Calculations on a freestanding 1.6 nm (110) film of Ta2Si (space group I4/mcm, No. 140) (15-atomic-layer slab, Ta-terminated on both sides, unrelaxed spacing of 0.75 Å to the subsurface Si layer, T = 300 K, transport along [1-1-1], projected onto atomic spheres) with r²SCAN yield a relative contribution of atomic layer 1 from the top (tantalum) to the ballistic conductance of 9.6 %, a relative contribution of atomic layer 2 from the top (silicon) to the ballistic conductance of 2.3 %, a relative contribution of atomic layer 3 from the top (tantalum) to the ballistic conductance of 6.0 %, a relative contribution of atomic layer 4 from the top (tantalum) to the ballistic conductance of 11.9 %, a relative contribution of atomic layer 5 from the top (tantalum) to the ballistic conductance of 5.9 % and a relative contribution of atomic layer 6 from the top (silicon) to the ballistic conductance of 0.8 %.

With r²SCAN, we obtain for a suspended 0.76 nm diameter [2-1-10]-oriented nanowire of Pt2Al3 (space group P-3m1, No. 164) (periodic Al7Pt5 cell of 12 atoms, current parallel to the wire at 300 K, weighted by atomic-sphere projections) (remark: very sensitive to the Fermi level) a ballistic conductance fraction at undercoordinated sites of 85.0 %.

Calculations on a freestanding 1.13 nm (110) film of CoSi2 (space group Fm-3m, No. 225) (6-atomic-layer slab, ordered Cl adsorption on the top side at 5 × 10¹⁴ atoms/cm², conduction along [1-10] at 300 K, site-projected within atomic spheres) with r²SCAN yield a fraction of the ballistic conductance carried by layer 6 from the top (Co/Si) of 24.3 %.

With r²SCAN, we obtain for a freestanding 1.24 nm (010) film of TiSi2 (space group Fddd, No. 70) (axes labelled so that a is shortest and c longest, 18-layer slab, both surfaces Si-terminated, cut plane 0.72 Å above the next Ti layer, 4.9 Cl atoms/nm² in an ordered overlayer on the upper surface, T = 300 K, transport along [100], atomic-sphere projection) a relative contribution of atomic layer 18 from the top (silicon) to the ballistic conductance of 2.8 %.

With r²SCAN, we obtain for a freestanding 3.1 nm (111) film of Cu (space group Fm-3m, No. 225) (15-atomic-layer slab, ordered O adsorption on the top side at 9 × 10¹⁴ atoms/cm², conduction along [10-1] at 300 K, site-projected within atomic spheres) (remark: magnetic here, unlike the bulk, perhaps spuriously; functionals differ widely on its moments) a proportion of the total ballistic conductance G_bal in atomic plane 12, counting from the top of 6.7 %, a proportion of the total ballistic conductance G_bal in atomic plane 13, counting from the top of 6.7 %, a proportion of the total ballistic conductance G_bal in atomic plane 14, counting from the top of 6.5 % and a proportion of the total ballistic conductance G_bal in atomic plane 15, counting from the top of 6.7 %.

With r²SCAN, we obtain for a freestanding 0.65 nm (11-20) film of MoP (space group P-6m2, No. 187) (4-atomic-layer slab, ordered F adsorption on the top side at 5.6 × 10¹⁴ atoms/cm², conduction along [0001] at 300 K, site-projected within atomic spheres) (remark: very sensitive to the Fermi level) a relative contribution of adsorbed fluorine to the ballistic conductance of 3.4 %, a fraction of the ballistic conductance carried by layer 1 from the top (Mo/P) of 35.9 %, a fraction of the ballistic conductance carried by layer 2 from the top (Mo/P) of 18.4 %, a fraction of the ballistic conductance carried by layer 3 from the top (Mo/P) of 16.2 % and a fraction of the ballistic conductance carried by layer 4 from the top (Mo/P) of 26.2 %.

Calculations on a freestanding 0.75 nm (101) film of CuAl2 (space group I4/mcm, No. 140) (12-atomic-layer slab, Al-terminated on both sides, unrelaxed spacing of 0.34 Å to the subsurface Cu layer, ordered Cl adlayer (4.3 atoms/nm²) on the top surface, T = 300 K, transport along [1-1-1], projected onto atomic spheres) with r²SCAN yield a relative contribution of atomic layer 6 from the top (aluminum) to the ballistic conductance of 5.9 %, a relative contribution of atomic layer 7 from the top (aluminum) to the ballistic conductance of 4.5 %, a relative contribution of atomic layer 8 from the top (copper) to the ballistic conductance of 14.7 %, a relative contribution of atomic layer 9 from the top (aluminum) to the ballistic conductance of 5.1 %, a relative contribution of atomic layer 10 from the top (aluminum) to the ballistic conductance of 4.8 % and a relative contribution of atomic layer 11 from the top (copper) to the ballistic conductance of 14.2 %.

Calculations on a free-standing 1.84 nm thick (110) film of Co (space group Fm-3m) (15 atomic layers, 300 K, current along [1-10], by projection on atomic spheres) with GGA-PBEsol (remark: a lower magnetic state may have been missed) yield a proportion of the total ballistic conductance G_bal in atomic plane 13, counting from the top of 7.1 %, a proportion of the total ballistic conductance G_bal in atomic plane 14, counting from the top of 5.9 % and a proportion of the total ballistic conductance G_bal in atomic plane 15, counting from the top of 6.5 %.

Calculations on a freestanding 0.46 nm (10-10) film of Al3Ir (space group P6_3/mmc, No. 194) (thickness 4 atomic layers, two Al-terminated surfaces, T = 300 K, I ∥ [1-210], resolved by atomic-sphere weights) with r²SCAN (remark: partly reconstructed from the ideal cut) yield a relative contribution of atomic layer 1 from the top (aluminum) to the ballistic conductance of 12.4 % and a fraction of the ballistic conductance carried by layer 2 from the top (Al/Ir) of 37.6 %.

Calculations on a freestanding 1.99 nm (001) film of Al3Hf (space group I4/mmm, No. 139) (D0_22, 9-layer slab with Al termination on both sides, T = 300 K, transport along [010], atomic-sphere projection) with r²SCAN yield a relative contribution of atomic layer 1 from the top (aluminum) to the ballistic conductance of 7.2 %, a fraction of the ballistic conductance carried by layer 2 from the top (Al/Hf) of 19.1 %, a relative contribution of atomic layer 3 from the top (aluminum) to the ballistic conductance of 3.3 %, a fraction of the ballistic conductance carried by layer 4 from the top (Al/Hf) of 18.6 % and a relative contribution of atomic layer 5 from the top (aluminum) to the ballistic conductance of 3.6 %.

Calculations on a freestanding 1.76 nm (100) film of Nb3Al (space group Pm-3n, No. 223) (13 atomic layers, both faces Al/Nb-terminated, 300 K, current along the more conductive in-plane <100> axis, by projection on atomic spheres) with r²SCAN (remark: magnetic here, unlike the bulk, perhaps spuriously; functionals differ widely on its moments) yield a fraction of the ballistic conductance carried by layer 13 from the top (Al/Nb) of 8.0 %.

With r²SCAN, we obtain for a freestanding 1.75 nm (100) film of CoSi (space group P2_13, No. 198) (32 atomic planes, top and bottom Co/Si-terminated and truncated 0.87 Å above the next Co/Si plane, ordered O adatoms on the top face at a coverage of 5.2 nm⁻², 300 K, in-plane transport along the better-conducting <100> axis, site-projected within atomic spheres) (remark: magnetic here, unlike the bulk, perhaps spuriously) a relative contribution of adsorbed oxygen to the ballistic conductance of 0.9 %, a relative contribution of atomic layer 1 from the top (cobalt) to the ballistic conductance of 2.9 %, a relative contribution of atomic layer 2 from the top (silicon) to the ballistic conductance of 0.2 %, a relative contribution of atomic layer 3 from the top (silicon) to the ballistic conductance of 0.6 %, a relative contribution of atomic layer 4 from the top (cobalt) to the ballistic conductance of 4.6 % and a relative contribution of atomic layer 5 from the top (cobalt) to the ballistic conductance of 3.6 %.

Calculations on a freestanding 1.18 nm (111) film of Mo (space group Im-3m, No. 229) (13-atomic-layer slab, ordered Cl adsorption on the top side at 5.8 × 10¹⁴ atoms/cm², conduction along [10-1] at 300 K, site-projected within atomic spheres) with r²SCAN yield a proportion of the total ballistic conductance G_bal in atomic plane 12, counting from the top of 5.2 % and a proportion of the total ballistic conductance G_bal in atomic plane 13, counting from the top of 13.7 %.